Calculations on the (11-20) face of Y2C electride (slab thickness = 3.6 Å) with PET-OMAD-S (machine-learned potential) yield a surface energy of 1.00 J/m2.
With DFT (PBEsol), we obtain for the (100) face of epsilon-Ti2N (P42/mnm, #136) (slab thickness = 7.4 Å) (remark: doubtful: it includes the strain energy of another functional's geometry) a surface energy of 3.25 J/m2.
Calculations on the (100) face of HfVNiSi2 (hafnium vanadium nickel silicide) (I-4m2, #119) (slab thickness = 7.5 Å) with DFT (PBE) (remark: doubtful: it includes the strain energy of another functional's geometry) yield a surface energy of 1.97 J/m2.
With EAM (force field), we obtain for the (110) face of α′-CoFe (slab thickness = 16.1 Å) a surface energy of 1.75 J/m2.